We ran r²SCAN on LiSrBi(100) (Pnma) (12.1 Å slab) (remark: doubtful: the cells may differ in a second way, such as a distortion that only some of them made, so their differences needn't come from the stated change) and found that its E_surf is 0.78 J m-2.